Computed values

Task: estimate the GFN1-xTB (tight binding) result for SiGe [P1, triclinic].
Answer: lowest zone-center optical phonon frequency (negative if imaginary) 81.32 cm⁻¹

Task: estimate the MACE-MPA-0 (machine-learned potential) result for cubic antiperovskite Ca3NP.
Answer: lowest zone-center optical phonon frequency (negative if imaginary) 106.0 cm⁻¹

Q: What does MACE-MPA-0 (machine-learned potential) give for Zn2SeTe [P3m1]?
A: The lowest zone-center optical phonon frequency (negative if imaginary) is 45.89 cm⁻¹.

Task: estimate the PET-OMat-S (machine-learned potential) result for Co2PGe [P-6m2].
Answer: lowest zone-center optical phonon frequency (negative if imaginary) 164.7 cm⁻¹

Q: What does MACE-MPA-0 (machine-learned potential) give for Mg3Cd4HgTe8 [Pm, monoclinic]?
A: The lowest zone-center optical phonon frequency (negative if imaginary) is 22.29 cm⁻¹.

Q: What does MACE-MPA-0 (machine-learned potential) give for PbSrHfTiO6 [F-43m, cubic]?
A: The lowest zone-center optical phonon frequency (negative if imaginary) is -122.4 cm⁻¹.

Task: estimate the SevenNet-0 (machine-learned potential) result for WVN2 [P-3m1, trigonal].
Answer: lowest zone-center optical phonon frequency (negative if imaginary) 24.93 cm⁻¹

Task: estimate the PBEsol result for alpha-GeTe (+2% biaxial strain in (0001), no Poisson relaxation).
Answer: lowest zone-center optical phonon frequency (negative if imaginary) 58.18 cm⁻¹

Q: What does PBE give for 2H-InAs?
A: The lowest zone-center optical phonon frequency (negative if imaginary) is 38.64 cm⁻¹.

Task: estimate the MACE-MPA-0+D3(BJ) (machine-learned potential) result for LiLaSn2O6 [Fm-3m, cubic].
Answer: lowest zone-center optical phonon frequency (negative if imaginary) -251.6 cm⁻¹

Task: estimate the PET-OMat-S (machine-learned potential) result for Hf2ZrMoO8 [P2].
Answer: lowest zone-center optical phonon frequency (negative if imaginary) 107.3 cm⁻¹

Q: What does PBEsol give for ZrTiO4 [I-4m2, tetragonal] (ε_biax = -2% in the (001) plane) (remark: doubtful)?
A: The lowest zone-center optical phonon frequency (negative if imaginary) is 27.22 cm⁻¹.